First-principles data

Q: What does PBEsol give for w-InN (uniaxial strain ε = -1% along [0001])?
A: The strain energy is 0.924 meV per atom and the axial stress under uniaxial loading (tensile positive) is -1.689 GPa.

Q: What does PET-OMat-S (machine-learned potential) give for rhombohedral In2O3 (uniaxial strain ε = -1.5% along [0001])?
A: The strain energy is 1.241 meV per atom and the axial stress under uniaxial loading (tensile positive) is -2.049 GPa.

Q: What does r²SCAN give for In2AlAs3 [I-4m2] (-3% uniaxial strain along [110])?
A: The strain energy is 4.358 meV per atom and the axial stress under uniaxial loading (tensile positive) is -1.683 GPa.

Task: estimate the r²SCAN result for a freestanding sheet of ordered In0.75Ga0.25Se0.75S0.25 (under an in-plane biaxial strain of +0.75%).
Answer: strain energy 0.865 meV per atom and mean normal membrane stress (tension positive) 0.605 N/m

Task: estimate the PET-OMAD-S+D3(BJ) (machine-learned potential) result for epsilon-InSe ((0001) plane strained biaxially by +2%).
Answer: strain energy 5.553 meV per atom and direction-averaged in-plane stress σ_ip (positive for tension) 1.524 GPa

Q: What does MACE-MPA-0 (machine-learned potential) give for orthorhombic ordered Sc0.5In0.25Al0.25N [No. 65] (uniaxial strain ε = +1% along [100])?
A: The strain energy is 1.212 meV per atom and the axial stress under uniaxial loading (tensile positive) is 3.445 GPa.

Q: What does SCAN give for TiSiC2 [P63mc] (-0.8% biaxial strain in the (11-20) plane)?
A: The strain energy is 2.041 meV per atom and the direction-averaged in-plane stress σ_ip (positive for tension) is -3.163 GPa.

Task: estimate the optB86b-vdW result for a freestanding sheet of SSeZr (under an in-plane biaxial strain of +2%).
Answer: strain energy 8.073 meV per atom and mean normal membrane stress (tension positive) 1.614 N/m

Task: estimate the SevenNet-l3i5 (machine-learned potential) result for rhombohedral bismuth ruthenium iron oxide Bi2RuFeO6 [No. 146] (uniaxial strain ε = -1.5% along [0001]).
Answer: strain energy 0.569 meV per atom and axial stress under uniaxial loading (tensile positive) -0.945 GPa

Q: What does PET-OMAD-S (machine-learned potential) give for monoclinic ordered In0.75Al0.25N [No. 6] ((001) plane strained biaxially by +3%)?
A: The strain energy is 19.00 meV per atom and the direction-averaged in-plane stress σ_ip (positive for tension) is 7.010 GPa.

Q: What does AM05 give for monoclinic ordered Ge0.25Si0.75O2 [No. 5] (uniaxial strain ε = +2.4% along [010])?
A: The strain energy is 1.219 meV per atom and the axial stress under uniaxial loading (tensile positive) is 1.207 GPa.

Task: estimate the PET-OMat-S (machine-learned potential) result for anatase-type O2Sn ((001) plane strained biaxially by -1.2%).
Answer: strain energy 2.663 meV per atom and direction-averaged in-plane stress σ_ip (positive for tension) -2.538 GPa

Task: estimate the SevenNet-l3i5 (machine-learned potential) result for cubic ordered BaHf0.5Zr0.5O3 [No. 225] ((001) biaxial strain, ε_∥ = -3%, ε_⊥ = 0).
Answer: strain energy 35.45 meV per atom and direction-averaged in-plane stress σ_ip (positive for tension) -13.57 GPa

Task: estimate the PET-OMat-S (machine-learned potential) result for orthorhombic ordered Zr0.5Ti0.5VO4 [No. 21] (uniaxial strain ε = -1% along [100]).
Answer: strain energy 0.520 meV per atom and axial stress under uniaxial loading (tensile positive) -1.352 GPa

Task: estimate the PET-OMat-S (machine-learned potential) result for CuNi3Zn4 [I4/mmm] (+1.6% biaxial strain in the (001) plane, other dimensions held).
Answer: strain energy 5.472 meV per atom and direction-averaged in-plane stress σ_ip (positive for tension) 4.326 GPa

Task: estimate the SevenNet-0+D3(BJ) (machine-learned potential) result for trigonal ClNZn2 [No. 156] ((0001) plane strained biaxially by +2%).
Answer: strain energy 7.931 meV per atom and direction-averaged in-plane stress σ_ip (positive for tension) 3.614 GPa